Calculated properties

* gallium aluminum nitride (GaAl7N8) (Cm, No. 8), As substitutional on Al (As_Al), chemically ordered alloy, 2a site, 4 N neighbors, mean bond length 1.90 Å: HSE06 dNN(As–N) at q = +2 1.81 Å, off-centre displacement of the As atom at charge +2 0.00 Å, dNN(As–N) at q = 0 1.91 Å, off-centre displacement of the As atom at charge 0 0.03 Å, dNN(As–N) at q = -2 1.99 Å, off-centre displacement of the As atom at charge -2 0.52 Å
* gas-phase dissociative electron attachment e⁻ + Ni(OH)(Me-amd) → Ni(Me-amd)⁻ (rearranged) + OH, Me-amd: N,N'-dimethylacetamidinato: r2SCAN-D4//ωB97X-D3(BJ) (remark: not checked against measurements; lacks the spin-orbit correction) Eth (thermochemical, 0 K) 3.56 eV
* cobalt (P63/mmc, No. 194), freestanding 1.78-nm-thick (0001)-oriented thin film, 9 ML, T = 300 K, I ∥ [1-100]: r2SCAN on rescaled PBEsol geometries (remark: not checked against measurements) ballistic conductance per unit width at E − EF = -0.2 eV 21.8 G₀/nm, ballistic conductance per unit width at E − EF = -0.1 eV 23.0 G₀/nm, ballistic conductance per unit width at E − EF = +0.1 eV 24.7 G₀/nm, ballistic conductance per unit width at E − EF = +0.2 eV 24.6 G₀/nm
* (112) symmetric tilt grain boundary about the [1-10] axis in θ-CuAl2, with S replacing Al, solute concentration per unit boundary area: 1.21 nm⁻²: RPBE (remark: not checked against measurements; may include another fault beside the boundary; a lower structure may exist) lowest segregation energy relative to the same kind of site in bulk CuAl2 (negative if bound) -0.42 eV
* rutile tin dioxide (P42/mnm, No. 136), In substitutional on Sn neighboring interstitial H (In_Sn–H_i), charge 0, C1 symmetry, local vibrational mode: the highest of 3, mainly a stretch of O-H: RPBE at r2SCAN's lattice harmonic wavenumber ν̃ 3190 1/cm
* silica (P3121, No. 152), α-quartz type, under purely uniaxial tensile stress along [10-10]: r2SCAN (remark: this method missed its lab check; another distortion may set in much earlier; the crystal gives way abruptly) ideal tensile strength σ_ideal at the first Cauchy stress maximum 68.3 GPa
* Ru(0001) (clean surface), tetraisopropoxohafnium adsorbed on a full inhibitor layer of (dimethylamino)trimethylsilane (bound by SiMe3(NMe2) → SiC5H14N* + ½ H2; 1.9 per nm²), surface cell area 1.57 nm²: r2SCAN+rVV10 (remark: not checked against measurements) adsorption energy of the intact molecule, negative when bound -0.43 eV
* neutral H atom interacting with a neutral Li atom in vacuum, lowest electronic state found, positive when Li carries the partial positive charge: scalar-relativistic r2SCAN dipole moment at a separation of 0.25 Å 0.27 D, dipole moment at a separation of 0.3 Å 0.25 D, dipole moment at a separation of 0.35 Å 0.27 D, dipole moment at a separation of 0.4 Å 0.78 D, dipole moment at a separation of 0.45 Å 2.75 D, dipole moment at a separation of 0.5 Å 5.15 D
* free-standing Hf0.5Zr0.5O2 slab (parent phase: monoclinic P21/c, orientation: (111), cation layers: 5), interleaved Hf and Zr planes, each face modified by 1 replacement(s) of one O with 2 Cl per 49 Å² cell: r2SCAN+rVV10 (remark: not checked against measurements) γ_surf (mean of both faces, relative to the crystal and free HCl and H2O at 0 K) 1.1 J m-2, formation energy relative to bulk monoclinic P21/c and gas-phase HCl and H2O at 0 K 324.6 meV per cation, oxygen-to-chlorine substitution energy of the bare film per O replaced by 2 Cl (reactant HCl, byproduct H2O, negative if favorable) -1.779 eV, abs. face-to-face vacuum-level offset 0.01 eV, ionization energy shift with respect to the bare film (referenced to the bulk band edge, average of both faces) 1.04 eV
* platinum dialuminide (Fm-3m, No. 225), γ-line for a rigid shift of 1/2[1-10] on the (110) plane, slip between atomic layers separated by 2.09 Å: LDA on r2SCAN geometries (remark: not checked against measurements) unstable SFE with out-of-plane relaxation only 1462 mJ/m²
* MoOBr2 adsorbed on the Si-terminated Mo3Si(110) surface: rev-vdW-DF2 (remark: this method missed its lab check) adsorption energy (negative values indicate binding) -4.20 eV, formation energy w.r.t. Mo(s) + HBr(g) + H2O(g) + H2(g) -3.27 eV
* 3C-silicon carbide (F-43m, No. 216): PBEsol (partly with r2SCAN force constants) + 3- and 4-phonon and isotope scattering (remark: not checked against measurements) mean phonon relaxation rate 1/τ (T = 300 K, f = 2 THz) 2.3 ns⁻¹, mean phonon relaxation rate 1/τ (T = 300 K, f = 3 THz) 8.9 ns⁻¹, mean phonon relaxation rate 1/τ (T = 300 K, f = 4 THz) 7.0 ns⁻¹, mean phonon relaxation rate 1/τ (T = 300 K, f = 6 THz) 26 ns⁻¹, mean phonon relaxation rate 1/τ (T = 300 K, f = 8 THz) 32 ns⁻¹, mean phonon relaxation rate 1/τ (T = 300 K, f = 12 THz) 100 ns⁻¹
* bilayer MoSe2 (0° twist, sliding from AbA BcB to AbA CaC), out-of-plane pressure of 4 GPa, stacking labeled bottom to top, anions in uppercase: optB86b-vdW (remark: not checked against measurements; sensitive to the choice of valence shells) Frenkel-Kontorova shear soliton energy 1.438 eV/nm, line energy of a tensile domain wall in the Frenkel-Kontorova model 2.298 eV/nm, width of a tensile stacking boundary according to the Frenkel-Kontorova model 3.79 nm
* neutral Co atom interacting with a neutral Tc atom in vacuum, lowest-lying electronic state obtained: scalar-relativistic r2SCAN E(HOMO) at a distance of 0.25 Å -2.51 eV, E(HOMO) at a distance of 0.3 Å -4.51 eV, E(HOMO) at a distance of 0.35 Å -3.06 eV, E(HOMO) at a distance of 0.4 Å -3.77 eV, E(HOMO) at a distance of 0.45 Å -4.10 eV, E(HOMO) at a distance of 0.5 Å -4.17 eV
* dissociation of an isolated CF3CHFCHF2 molecule into CHF2CFCF3 and H⁻ upon capture of a free electron, parent molecule: 1,1,1,2,3,3-hexafluoropropane: B2GP-PLYP-D3(BJ)//ωB97X-D3(BJ) (remark: not checked against measurements) Eth (thermochemical, 0 K) 3.72 eV
* neutral Sc atom interacting with a neutral Ba atom in vacuum, lowest-lying electronic state obtained: scalar-relativistic r2SCAN E(HOMO) at a distance of 1.2 Å -3.23 eV, E(HOMO) at a distance of 1.3 Å -3.65 eV, E(HOMO) at a distance of 1.4 Å -3.08 eV, E(HOMO) at a distance of 1.5 Å -3.14 eV, E(HOMO) at a distance of 1.6 Å -2.77 eV, E(HOMO) at a distance of 1.8 Å -2.38 eV
* gas-phase dissociation Mo(tBu)F5⁺ (in loosely held pieces) → Mo(tBu)F4 + F⁺: ωB97M-V//ωB97X-D3(BJ) (remark: not checked against measurements) ΔE_diss(0 K) 13.52 eV
* sapphire (alumina), Mg substitutional on Al neighboring an Al vacancy defect (Mg_Al–Vac_Al), charge -1, spin 1/2, about C1 symmetry, nucleus: Al with 6 O at 1.85 to 1.96 Å, 3.98 Å from the atom with the most spin: r2SCAN on HSE06 geometries (remark: the ground state is unsure) ²⁷Al quadrupolar coupling constant 2.56 MHz, Voronoi spin population of the atom 0.006 electrons
* gas-phase dissociation SiCl(OMe)3⁺ → SiCl(OMe)2 + OCH3⁺ (rearranged): ωB97M-V//ωB97X-D3(BJ) (remark: not checked against measurements) ΔE_diss(0 K) 2.48 eV
* Mo(NMe2)4 adsorbed on bare RuO2(110), coverage 0.85 per nm², reacted: split into MoC6H18N3 (on O and Ru) and C2H6N (on Ru), 1 Mo-N and 1 C-H bonds opened and 1 N-H bond formed: rev-vdW-DF2 (remark: the same calculation in r2SCAN+rVV10 missed its lab check; other products may be lower) adsorption energy with surface reaction, referenced to the gas-phase molecule (exothermic negative) -5.58 eV
* amorphous InGaZnO4 with a low mass density of 4.75 g cm⁻³, In atom (bonded to 4 O at 2.03 to 2.16 Å), non-defective cell, melt-quench realization 1: HSE06 on r2SCAN geometries (remark: such values missed their lab check, which had only other elements; a learned potential made the glass) ¹¹⁵In quadrupolar coupling constant C_Q -387 MHz
* monoclinic β-Ga2O3 (C2/m) with 4.17% of the Ga atoms replaced by Ce (1.6×10²¹ cm⁻³), periodic supercell, dopant charge state q = 0, site next to 6 O, undoped r2SCAN cell parameters, site point group m, SOC not included: LAK on r2SCAN geometries (remark: the same calculation in HSE06 missed its lab check; dopant states pin the Fermi level, so the carrier count is an estimate) rigid-band blue shift of the absorption edge of the undoped host at the same electron density 0.367 eV, optical mass m_opt of the unperturbed host bands filled to the same electron concentration 0.321 m_0, bare plasma frequency ωp of the pristine host under rigid-band n-type doping to the same carrier density 0.826 eV
* gaseous SiH3(NsBu2), name: (di-sec-butylamino)silane (DSBAS): ωB97M-V//ωB97X-D3(BJ) energy of the relaxed cation relative to the cation at the neutral geometry -0.39 eV
* the Ni vacancy on Al/Ni-terminated CsCl-type NiAl(211), ideal cut: RPBE (remark: not checked against measurements) effective energy of formation at 300 °C with respect to the bulk stoichiometric crystal 0.30 eV